PdFe4Nb (F-43m, no. 216), neutral iron-on-palladium antisite defect, 24-atom cell
functional: hybrid DFT (HSE06)
average DOS within approximately ±0.4 eV of the Fermi level: 0.555 states/eV per atom
spin polarization near E_F: -33.20 %
total spin moment m_s of the cell: 42.99 μB
largest atomic spin magnetic moment: 3.433 μB

Ti5Se8 (C2/m, no. 12), sulfur at the selenium position (site 3 of 3), 1 in 16
functional: GFN1-xTB (tight binding)
remark: doubtful: it relaxed to a cell whose proportions differ from the given one's by over 8%
average DOS within approximately ±0.4 eV of the Fermi level: 2.499 states/eV per atom

Ag3Sc3Mg2 (P-1, no. 2), neutral magnesium-on-silver antisite defect (8-fold site), 32-atom cell
functional: hybrid DFT (HSE06)
average DOS within approximately ±0.4 eV of the Fermi level: 0.540 states/eV per atom

A15 W3Si (Pm-3n), Ge substituting for Si, 12.5% Ge
functional: v2-sregTM
average DOS within approximately ±0.4 eV of the Fermi level: 0.435 states/eV per atom

Mn4YSi2 (Cmmm, no. 65), neutral native yttrium interstitial, 28-atom cell
functional: DFT-PBEsol
average DOS within approximately ±0.4 eV of the Fermi level: 0.684 states/eV per atom

Ni4Y2GeAs3 (P-4m2, no. 115), cobalt at the arsenic position (5-fold site), 16.7% Co
functional: HSE03
average DOS within approximately ±0.4 eV of the Fermi level: 0.360 states/eV per atom
spin polarization near E_F: -6.00 %
total spin moment m_s of the cell: 3.167 μB
largest atomic spin magnetic moment: 2.454 μB

SnSi3C (Cm, no. 8), neutral tin vacancy (4-fold site), 30-atom cell
functional: DFT (LDA)
average DOS within approximately ±0.4 eV of the Fermi level: 0.212 states/eV per atom

In3RhIrTi3 (P-6, no. 174)
functional: HSE12s
average DOS within approximately ±0.4 eV of the Fermi level: 0.302 states/eV per atom

Ga2Ba3Si2 (Immm, no. 71)
functional: hybrid DFT (HSE06)
average DOS within approximately ±0.4 eV of the Fermi level: 0.316 states/eV per atom

ZnAgPd3 (C2/m, no. 12), cadmium at the silver position, 1 in 6
functional: DFT (r2SCAN)
average DOS within approximately ±0.4 eV of the Fermi level: 0.372 states/eV per atom

BiInTi4N2 (P-6m2, no. 187)
functional: DFT (r2SCAN)
average DOS within approximately ±0.4 eV of the Fermi level: 0.607 states/eV per atom

ordered Sr1.5Ca0.5PdNiAs4 (Cm, no. 8)
functional: DFT (r2SCAN)
average DOS within approximately ±0.4 eV of the Fermi level: 0.368 states/eV per atom
formation energy referenced to the Amm2 phases of Sr2PdNiAs4 and Ca2PdNiAs4: 6.061 meV atom⁻¹

Rh2MnSc (P4/mmm, no. 123), silver at the rhodium position, 1 in 16
functional: r²SCAN+rVV10
average DOS within approximately ±0.4 eV of the Fermi level: 0.365 states/eV per atom
spin polarization near E_F: 24.47 %
total spin moment m_s of the cell: 36.12 μB
largest atomic spin magnetic moment: 4.066 μB

Ru3Nb5 (Cmmm, no. 65)
functional: DFT (r2SCAN)
average DOS within approximately ±0.4 eV of the Fermi level: 0.753 states/eV per atom

Sc6AsP2Sb3 (C2/m, no. 12), neutral antimony vacancy (site 1 of 2), 36-atom cell
functional: HSE03
average DOS within approximately ±0.4 eV of the Fermi level: 0.263 states/eV per atom

Nb2BaLiO6 (P4/mmm, no. 123)
functional: vdW-DF-C09
average DOS within approximately ±0.4 eV of the Fermi level: 0.172 states/eV per atom